{"compound": "GeC", "space_group": "P3m1", "system": "at 5 GPa", "method": "DFT (r2SCAN)", "volumetric strain [%]": -2.481}